First-principles data

Within DFT-r2SCAN, V_O defect in the interface region of a-SiO₂ on a-InGaZnO₄, interface model 2 (0.5 Å into the amorphous InGaZnO4 from interface 2, total charge 0, reaction: among the atoms of the O vacancy + H2, a step that breaks In-Si, Zn-O and H-H and forms In-O, In-O, In-O, In-H, Zn-O, Zn-O and Si-H) (remark: one path at one site in one model; a more direct path may be much lower; only H's modes are counted; not checked against measurements) is found to have a zero-point correction to the forward barrier (with hydrogen) of -0.045 eV, a zero-point correction to the forward barrier (with deuterium) of -0.032 eV, a zero-point correction to the reverse barrier (with hydrogen) of -0.064 eV, a zero-point correction to the reverse barrier (with deuterium) of -0.045 eV, a zero-point correction to the reaction energy (with hydrogen) of 0.019 eV and a zero-point correction to the reaction energy (with deuterium) of 0.013 eV. Within DFT-r2SCAN, an O vacancy near the interface of Al2O3 on Al0.25Ga0.75N(0001) (1.1 Å into the amorphous Al2O3 from interface 1, the Ga face, (0001), of Al0.25Ga0.75N against Al2O3, total charge +1, reaction: H in the O vacancy → the vacancy + H on a nearby anion) (remark: one path at one site in one model; the products have a lower arrangement; only H's modes are counted, with one too many at the saddle; not checked against measurements) is found to have a zero-point correction to the forward barrier (with hydrogen) of 0.110 eV, a zero-point correction to the forward barrier (with deuterium) of 0.078 eV, a zero-point correction to the reverse barrier (with hydrogen) of -0.027 eV, a zero-point correction to the reverse barrier (with deuterium) of -0.019 eV, a zero-point correction to the reaction energy (with hydrogen) of 0.137 eV and a zero-point correction to the reaction energy (with deuterium) of 0.097 eV. an O vacancy near the interface of amorphous HfO2 on amorphous SiO2 (2.0 Å into the amorphous HfO2 from interface 1, total charge +1, reaction: H in the O vacancy → the vacancy + H on a nearby anion) was studied in DFT-r2SCAN (remark: one path at one site in one model; the products have a lower arrangement; only H's modes are counted; not checked against measurements), where its zero-point correction to the forward barrier (with hydrogen) equals -0.064 eV, its zero-point correction to the forward barrier (with deuterium) equals -0.045 eV, its zero-point correction to the reverse barrier (with hydrogen) equals -0.182 eV, its zero-point correction to the reverse barrier (with deuterium) equals -0.129 eV, its zero-point correction to the reaction energy (with hydrogen) equals 0.118 eV and its zero-point correction to the reaction energy (with deuterium) equals 0.083 eV. Within r²SCAN+rVV10, near-interface V_S, amorphous SiO₂ on 1L MoS₂ (1.5 Å into the monolayer MoS2 from interface 1, total charge 0, reaction: the S vacancy + H2 → 2 H on its cations) (remark: one path at one site in one model; a lower spin state wasn't relaxed; only H's modes are counted; not checked against measurements) is found to have a zero-point correction to the forward barrier (with hydrogen) of 0.054 eV, a zero-point correction to the forward barrier (with deuterium) of 0.038 eV, a zero-point correction to the reverse barrier (with hydrogen) of -0.017 eV, a zero-point correction to the reverse barrier (with deuterium) of -0.012 eV, a zero-point correction to the reaction energy (with hydrogen) of 0.071 eV and a zero-point correction to the reaction energy (with deuterium) of 0.050 eV.